Simulation summary

crystal  symmetry  system  method  remark  photon energy at which absorption reaches 1 per μm [eV]
O6PdTeZn  P312, No. 149  gap: HSE06, wavelength: 589, thickness: 500  r2SCAN with independent particles and HSE06's gap, where absorption reaches 1 per μm  by direct transitions alone, 0.36 eV above the indirect gap  3.51
KLi2O4Ta  Ama2, No. 40  gap: HSE06, wavelength: 589, thickness: 500  r2SCAN with independent particles and HSE06's gap, where absorption reaches 1 per μm  by direct transitions alone, 0.79 eV above the indirect gap  6.74
As4Cd2GeSi  I-4, No. 82  gap: HSE06, wavelength: 827, thickness: 500  r2SCAN+rVV10 with independent particles and HSE06's gap, where absorption reaches 1 per μm  -  1.25
SrAgTeF  P4/nmm  gap: G0W0, wavelength: 450, thickness: 500  r2SCAN with independent particles and G0W0's gap, where absorption reaches 1 per μm  -  2.61
O3PbZr  R3c, No. 161  gap: HSE06, wavelength: 589, thickness: 500  r2SCAN+rVV10 with independent particles and HSE06's gap, where absorption reaches 1 per μm  -  4.07
F5SrTi  C2/c, No. 15  gap: HSE06, wavelength: 589, thickness: 500  r2SCAN with independent particles and HSE06's gap, where absorption reaches 1 per μm  by direct transitions alone, 1.72 eV above the indirect gap  5.28
vacancy-ordered double perovskite Cs2HfBr6  Fm-3m  gap: HSE06, wavelength: 589, thickness: 500  r2SCAN+rVV10 with independent particles and HSE06's gap, where absorption reaches 1 per μm  -  4.53
MoP4Si2  P63/mmc, No. 194  gap: G0W0, wavelength: 808, thickness: 500  r2SCAN with independent particles and G0W0's gap, where absorption reaches 1 per μm  -  1.22
Th3P4-type As4Th3  -  gap: HSE06, wavelength: 589, thickness: 500  r2SCAN with independent particles and HSE06's gap, where absorption reaches 1 per μm  by direct transitions alone, 0.24 eV above the indirect gap  0.85
enargite-type Cu3PS4  -  gap: HSE06, wavelength: 589, thickness: 500  r2SCAN with independent particles and HSE06's gap, where absorption reaches 1 per μm  by direct transitions alone, 0.17 eV above the indirect gap  2.41
K2PtP2  Cmcm  gap: HSE06, wavelength: 589, thickness: 500  r2SCAN+rVV10 with independent particles and HSE06's gap, where absorption reaches 1 per μm  by direct transitions alone, 0.19 eV above the indirect gap  1.36
Cs2P3  Fmmm, No. 69  gap: HSE06, wavelength: 589, thickness: 500  r2SCAN with independent particles and HSE06's gap, where absorption reaches 1 per μm  by direct transitions alone, 0.43 eV above the indirect gap  1.81
FeO8SbV2  Cmmm, No. 65  gap: own, wavelength: 589, thickness: 500  r2SCAN+U with independent particles and r2SCAN+U's gap, where absorption reaches 1 per μm  by direct transitions alone, 0.77 eV above the indirect gap  1.83
LiNZn  F-43m, No. 216  gap: HSE06, wavelength: 589, thickness: 500  r2SCAN+rVV10 with independent particles and HSE06's gap, where absorption reaches 1 per μm  -  1.96
NbO4Rh  P-1, No. 2  gap: HSE06, wavelength: 589, thickness: 500  r2SCAN with independent particles and HSE06's gap, where absorption reaches 1 per μm  by direct transitions alone, 0.15 eV above the indirect gap  1.78
Ca5Fe3O8  F222, No. 22  gap: HSE06, wavelength: 589, thickness: 500  r2SCAN+U with independent particles and HSE06's gap, where absorption reaches 1 per μm  by direct transitions alone, 1.19 eV above the indirect gap  4.26
BiClTe  P3m1, No. 156  gap: HSE06, wavelength: 589, thickness: 500  r2SCAN+D4 with independent particles and HSE06's gap, where absorption reaches 1 per μm  by direct transitions alone, 0.28 eV above the indirect gap  2.17
NaIn4Br5  Immm  gap: HSE06, wavelength: 589, thickness: 500  r2SCAN+rVV10 with independent particles and HSE06's gap, where absorption reaches 1 per μm  by direct transitions alone, 0.71 eV above the indirect gap  1.77
Cl6CoCs2Li  P-3m1, No. 164  gap: HSE06, wavelength: 589, thickness: 500  r2SCAN+rVV10 with independent particles and HSE06's gap, where absorption reaches 1 per μm  by direct transitions alone, 0.25 eV above the indirect gap  3.74
Li2O4W  Fd-3m, No. 227  gap: HSE06, wavelength: 589, thickness: 500  r2SCAN with independent particles and HSE06's gap, where absorption reaches 1 per μm  -  6.39
KCuSe  P63/mmc  gap: HSE06, wavelength: 808, thickness: 500  r2SCAN with independent particles and HSE06's gap, where absorption reaches 1 per μm  -  1.35
Br6CdK2Mg  Pmn21, No. 31  gap: G0W0, wavelength: 589, thickness: 500  r2SCAN with independent particles and G0W0's gap, where absorption reaches 1 per μm  by direct transitions alone, 0.07 eV above the indirect gap  5.75
wurtzite CdSe  -  gap: G0W0, wavelength: 589, thickness: 500  r2SCAN+rVV10 with independent particles and G0W0's gap, where absorption reaches 1 per μm  -  1.85
chalcopyrite GaInP2  -  gap: HSE06, wavelength: 589, thickness: 500  r2SCAN+rVV10 with independent particles and HSE06's gap, where absorption reaches 1 per μm  -  2.09